Computed values

Compound  Symmetry  Functional  Result
Sr$_{2}$Cu$_{3}$  Cmcm  r2SCAN  elastic constant (C44) 21.6 GPa; elastic constant (C55) 23.1 GPa; elastic constant (C66) 23.1 GPa
orthorhombic GdF$_{3}$  -  r2SCAN  elastic constant (C11) 210 GPa; elastic constant (C12) 96.0 GPa; elastic constant (C13) 114 GPa; elastic constant (C22) 237 GPa; elastic constant (C23) 65.3 GPa; elastic constant (C33) 160 GPa
Ti$_{6}$CBi  R-3m  r2SCAN  elastic constant (C11) 244 GPa; elastic constant (C12) 83.4 GPa; elastic constant (C13) 76.9 GPa; elastic constant (C33) 198 GPa; elastic constant (C44) 75.0 GPa; elastic constant (C14) 5.5 GPa
Ir$_{4}$Zn$_{3}$Si  I4/mmm  r2SCAN  elastic constant (C11) 410 GPa; elastic constant (C12) 168 GPa; elastic constant (C13) 184 GPa; elastic constant (C33) 357 GPa; elastic constant (C44) 116 GPa; elastic constant (C66) 104 GPa
ZrPd$_{3}$Au$_{4}$  Immm  r2SCAN  elastic constant (C44) 43.1 GPa; elastic constant (C55) 63.7 GPa; elastic constant (C66) 77.8 GPa
Ba$_{5}$Ca  C2/m  r2SCAN  elastic constant (C46) -0.1 GPa
Cu$_{2}$HgI$_{4}$  P-42m  r2SCAN+rVV10  elastic constant (C11) 35.3 GPa; elastic constant (C12) 24.4 GPa; elastic constant (C13) 21.6 GPa; elastic constant (C33) 32.1 GPa; elastic constant (C44) 12.0 GPa; elastic constant (C66) 15.7 GPa
BaSrSi4O4N4  P1  r2SCAN  elastic constant (C24) -20.8 GPa; elastic constant (C25) 13.5 GPa; elastic constant (C26) 38.2 GPa; elastic constant (C34) -14.2 GPa; elastic constant (C35) 37.4 GPa; elastic constant (C36) 17.6 GPa
Ba$_{8}$ZnIn$_{2}$  C2/m  r2SCAN  elastic constant (C44) 11.6 GPa; elastic constant (C55) 6.6 GPa; elastic constant (C66) 12.3 GPa; elastic constant (C15) -2.1 GPa; elastic constant (C25) 0.9 GPa; elastic constant (C35) -1.2 GPa
NaBrO₂·3H₂O  P1̄  r2SCAN+rVV10  elastic constant (C24) -4.1 GPa; elastic constant (C25) 3.9 GPa; elastic constant (C26) 2.0 GPa; elastic constant (C34) 0.0 GPa; elastic constant (C35) 6.8 GPa; elastic constant (C36) 5.3 GPa
Hf$_{2}$Ti$_{3}$Sb$_{2}$  C2/m  r2SCAN  elastic constant (C46) 7.7 GPa
Ba$_{3}$Mn$_{2}$S$_{6}$  I4/mmm  r2SCAN+rVV10  elastic constant (C11) 90.2 GPa; elastic constant (C12) 48.6 GPa; elastic constant (C13) 34.1 GPa; elastic constant (C33) 83.3 GPa; elastic constant (C44) 20.4 GPa; elastic constant (C66) 31.6 GPa
Ca$_{2}$Cu$_{3}$O$_{5}$  Cmmm  r2SCAN  elastic constant (C44) 14.4 GPa; elastic constant (C55) 27.9 GPa; elastic constant (C66) 130 GPa
SrMg4Al  Pmma  r2SCAN  elastic constant (C11) 46.1 GPa; elastic constant (C12) 27.2 GPa; elastic constant (C13) 19.4 GPa; elastic constant (C22) 74.4 GPa; elastic constant (C23) 13.9 GPa; elastic constant (C33) 67.8 GPa
HfRh$_{4}$Zn$_{2}$Al  P4/mmm  r2SCAN  elastic constant (C11) 327 GPa; elastic constant (C12) 120 GPa; elastic constant (C13) 158 GPa; elastic constant (C33) 303 GPa; elastic constant (C44) 106 GPa; elastic constant (C66) 88.4 GPa
BaPd$_{4}$Au$_{8}$  I4/mmm  r2SCAN  elastic constant (C11) 202 GPa; elastic constant (C12) 68.2 GPa; elastic constant (C13) 103 GPa; elastic constant (C33) 151 GPa; elastic constant (C44) 29.4 GPa; elastic constant (C66) 12.7 GPa
high-temperature clinoenstatite (MgSiO$_{3}$)  C2/c  r2SCAN  elastic constant (C46) -0.8 GPa
C$_{15}$H$_{13}$NO  Cc  r2SCAN+rVV10  elastic constant (C46) 2.1 GPa
CaScAs  I4/mmm  r2SCAN  elastic constant (C11) 105 GPa; elastic constant (C12) 34.7 GPa; elastic constant (C13) 34.7 GPa; elastic constant (C33) 123 GPa; elastic constant (C44) 39.6 GPa; elastic constant (C66) 51.1 GPa
Ba$_{4}$Te$_{3}$  R-3m  r2SCAN+rVV10  elastic constant (C11) 37.1 GPa; elastic constant (C12) 15.9 GPa; elastic constant (C13) 15.4 GPa; elastic constant (C33) 38.6 GPa; elastic constant (C44) 7.7 GPa; elastic constant (C14) -1.2 GPa
Y$_{3}$ZrZn$_{4}$  P4/mmm  r2SCAN  elastic constant (C11) 101 GPa; elastic constant (C12) 57.5 GPa; elastic constant (C13) 61.0 GPa; elastic constant (C33) 105 GPa; elastic constant (C44) 53.7 GPa; elastic constant (C66) 53.7 GPa
Sr3Ta4O12F2  R-3m  r2SCAN  elastic constant (C11) 283 GPa; elastic constant (C12) 73.1 GPa; elastic constant (C13) 76.4 GPa; elastic constant (C33) 289 GPa; elastic constant (C44) 90.7 GPa; elastic constant (C14) 16.3 GPa
CaMg11Zn  C2/m  r2SCAN  elastic constant (C46) 0.0 GPa
V$_{4}$SnC$_{2}$S  P-6m2  r2SCAN  elastic constant (C11) 293 GPa; elastic constant (C12) 96.4 GPa; elastic constant (C13) 95.9 GPa; elastic constant (C33) 304 GPa; elastic constant (C44) 83.0 GPa